[r²SCAN+rVV10] cubic Sc2CdTe4 (space group Fd-3m, no. 227), Cu at an interstitial site: relaxation volume Ω_rel of an interstitial copper atom = 5.0 Å³, ΔM_tot of the cell on adding one Cu atom = 0.00 μB
[r²SCAN+rVV10] Mg2HfSn2Se8 (space group C2/m), interstitial Cu: relaxation volume Ω_rel of an interstitial copper atom = 19.7 Å³, ΔM_tot of the cell on adding one Cu atom = 0.00 μB
[r²SCAN+rVV10] LiInHfZrS6 (space group C2/c), interstitial Cu: relaxation volume Ω_rel of an interstitial copper atom = -2.9 Å³, ΔM_tot of the cell on adding one Cu atom = 0.00 μB
[r²SCAN+rVV10] tetragonal Hf2InLiS6 (space group I41/amd, no. 141), Cu at an interstitial site: relaxation volume Ω_rel of an interstitial copper atom = -3.1 Å³, ΔM_tot of the cell on adding one Cu atom = 0.00 μB